| compound | symmetry | system | method | result |
|---|---|---|---|---|
| Sc₃InN₄ | I4/mmm | uniaxial strain ∥ [001]: +1% | DFT (r2SCAN) | strain energy per atom 0.960 meV per atom; uniaxial normal stress (compression negative) 2.791 GPa |
| KMgPCl₆ | P312 | biaxially strained by +3.6% in the (101̄0) plane | DFT (LDA) | strain energy per atom 6.215 meV per atom; direction-averaged in-plane stress σip (positive for tension) 1.039 GPa |
| ε-Bi₂O₃ | - | biaxially strained by -1.5% in the (100) plane | DFT (LDA) | strain energy per atom 2.282 meV per atom; direction-averaged in-plane stress σip (positive for tension) -1.468 GPa |
| moncheite (PtTe₂) | - | +1% uniaxial deformation along [112̄0], cell otherwise fixed | PET-OMat-S (machine-learned potential) | strain energy per atom 1.145 meV per atom; uniaxial normal stress (compression negative) 1.379 GPa |
| BaSrMgB₂S₆ | Cm | biaxially strained by -1% in the (100) plane | PET-MAD-S 1.6 (machine-learned potential) | strain energy per atom 1.510 meV per atom; direction-averaged in-plane stress σip (positive for tension) -1.138 GPa |
| Mg₂Cd₃Se₅ | I4̄m2 | biaxially strained by +1% in the (001) plane | r2SCAN+rVV10 | strain energy per atom 0.690 meV per atom; direction-averaged in-plane stress σip (positive for tension) 0.399 GPa |
| CdHfN2 | R-3m | +1.6% biaxial strain in the (0001) plane, other dimensions held | PET-OMat-S (machine-learned potential) | strain energy per atom 9.260 meV per atom; direction-averaged in-plane stress σip (positive for tension) 6.929 GPa |
| Lu₄Ir₂AgAuC₂ | I4/mmm | shear strain of +1.12% between the [100] and [001] directions | MACE-MPA-0 (machine-learned potential) | strain energy per atom 0.256 meV per atom; stress in shear 0.404 GPa |
| Hf₃Al₂B₄ | R32 | +1.6% uniaxial deformation along [11̄00], cell otherwise fixed | PET-OMAD-S (machine-learned potential) | strain energy per atom 3.206 meV per atom; uniaxial normal stress (compression negative) 5.156 GPa |
| CaMg₂Sb₂ | P3̄m1 | uniaxial strain ∥ [112̄0]: +1.5% | PET-OMat-S (machine-learned potential) | strain energy per atom 1.237 meV per atom; uniaxial normal stress (compression negative) 0.920 GPa |
| In₄As₂PSb | I4̄ | +2% biaxial strain parallel to (001), zero out-of-plane strain | GFN1-xTB (tight binding) | strain energy per atom 8.043 meV per atom; direction-averaged in-plane stress σip (positive for tension) 2.110 GPa |
| ScAlPAs | R3m | +1% biaxial strain in the (11-20) plane, other dimensions held | PET-MAD-S 1.6 (machine-learned potential) | strain energy per atom 2.371 meV per atom; direction-averaged in-plane stress σip (positive for tension) 1.541 GPa |